First-principles data

* Cl on the Sc site at the metastable Al<sub>3</sub>Sc(111)‖N-terminated wurtzite AlN(000-1) coincidence interface, substituting for Sc 1.3 Å from the interface plane, one solute atom per 1.16 nm², matched at 4:13 surface cells, rotated by 13.9°, AlN strained by 3.2% and 3.2%: r2SCAN (remark: not checked against measurements; an idealized interface, with no sites tried inside the AlN; the clean interface may be only metastable; the solute relaxes over 1 Å off that site) segregation energy E<sub>seg</sub> (zero: solute substituting in bulk Al<sub>3</sub>Sc, negative: bound) -3.82 eV
* Ru substituting for Al at the coincidence interface of Al3Sc(111) with N-terminated WC-type TaN(0001), substituting on the most open Al site, one solute atom per 0.87 nm², matched at 1:4 surface cells, rotated by 0°, TaN strained by -1.6% and -1.6%: r2SCAN (remark: not checked against measurements; an idealized interface, with no sites tried inside the TaN) segregation energy E<sub>seg</sub> (zero: solute substituting in bulk Al<sub>3</sub>Sc, negative: bound) -0.22 eV
* Cu substituting for Al at the coincidence interface of Al3Sc(111) with Si-terminated 3C-SiC(111), substituting on the most open Al site, one solute atom per 1.16 nm², matched at 4:13 surface cells, rotated by 13.9°, SiC strained by 4.1% and 4.1%: r2SCAN (remark: not checked against measurements; an idealized interface, with no sites tried inside the SiC) segregation energy E<sub>seg</sub> (zero: solute substituting in bulk Al<sub>3</sub>Sc, negative: bound) -0.02 eV